Calculated properties

[GGA-PBEsol] ordered Ga0.5Al0.5 in R-3m, (10-10) surface, 8.3 Å thick: mean nearest-neighbour distance = 2.761 Å, film thickness t from the outermost nuclear positions = 7.266 Å, smallest interatomic separation = 2.739 Å
[r²SCAN] ThRu2B2 in Fddd, (001) surface, 5.0 Å film: mean nearest-neighbour distance = 2.163 Å, film thickness t from the outermost nuclear positions = 4.402 Å, smallest interatomic separation = 1.969 Å
[GGA-PBEsol] ordered HgSe0.5Te0.5 in R3m, (11-20) surface, 9.0 Å thick: mean nearest-neighbour distance = 2.652 Å, film thickness t from the outermost nuclear positions = 7.505 Å, smallest interatomic separation = 2.605 Å
[GGA-PBE] Al3PAs2 in P3m1, (11-20) surface, 6.0 Å film: mean nearest-neighbour distance = 2.409 Å, film thickness t from the outermost nuclear positions = 4.524 Å, smallest interatomic separation = 2.336 Å
[GGA-PBEsol] GeSiO4 in P21 (remark: doubtful): mean nearest-neighbour distance = 1.678 Å, average distance from Ge to its 4 nearest neighbors = 1.765 Å
[GGA-PBEsol] ZrCuSiAs in P4/nmm, (100) surface, 3.6 Å film: mean nearest-neighbour distance = 2.454 Å, film thickness t from the outermost nuclear positions = 2.924 Å, smallest interatomic separation = 2.348 Å
[GGA-PBEsol] Ta2Nb2CN3 in C2/m, (010) surface, 7.5 Å thick: mean nearest-neighbour distance = 2.089 Å, film thickness t from the outermost nuclear positions = 6.007 Å, smallest interatomic separation = 1.998 Å
[PBE+D3(BJ)] ReSTe in P6_3mc, sheet, 1 layer thick: mean nearest-neighbour distance = 2.506 Å, vertical height h between the lowest and highest atoms = 3.571 Å, cell length a = 3.201 Å
[GGA-PBEsol] Fe in Fm-3m, (001) surface, 13.6 Å film (remark: doubtful): mean nearest-neighbour distance = 2.344 Å, film thickness t from the outermost nuclear positions = 11.75 Å, smallest interatomic separation = 2.323 Å
[GGA-PBEsol] FePd2Ni4 in C2/m, (100) surface, 12.7 Å thick: mean nearest-neighbour distance = 2.463 Å, film thickness t from the outermost nuclear positions = 12.06 Å, smallest interatomic separation = 2.408 Å
[r²SCAN] NaI in Fm-3m, (001) surface, 12.8 Å film: mean nearest-neighbour distance = 3.185 Å, film thickness t from the outermost nuclear positions = 9.841 Å, smallest interatomic separation = 3.142 Å
[GGA-PBE] ordered Mg0.5Zn0.5O in P3m1, (11-20) surface, 4.9 Å thick: mean nearest-neighbour distance = 1.925 Å, film thickness t from the outermost nuclear positions = 3.321 Å, smallest interatomic separation = 1.884 Å